Simulation summary

Formula	Space group	Method	Remark	C33 [GPa]	C44 [GPa]	C66 [GPa]
MnSiO3	#14	revPBE+D3	D3 may have made this false	228	60.0	47.0